Calculated properties

compound & space group & case & functional & remark & formation energy [eV/atom] & measured \\
\hline
Al2In2As2SbP & P1, triclinic & 67% unlike-species pairs, P1 ordering & MACE-MPA-0 (machine-learned potential) & - & -0.29 & - \\
Al2Ti5C3 MAX phase & - & - & GGA-PBEsol & - & -0.81 & - \\
MgBiSbSe4 & C2/m & - & GGA-PBE & - & -0.59 & - \\
LiBiTi2O6 & Pmm2 & - & GGA-PBE & - & -2.48 & - \\
Pb5C3 & Pmm2, orthorhombic & - & GGA-PBEsol & - & 1.30 & - \\
Ta2Nb2WB5 & R-3m & - & PW91 & doubtful: it includes the strain energy of another functional's geometry & -0.55 & - \\
Ta2O5 & Cmmm & - & GGA-PBE & doubtful: it includes the strain energy of another functional's geometry & -2.94 & Ta2O5 (β, orthorhombic): formation enthalpy -2045.3 kJ/mol \\
Ir2AgCuAl12 & P3m1 & - & vdW-DF-C09 & doubtful: it includes the strain energy of another functional's geometry & -0.25 & - \\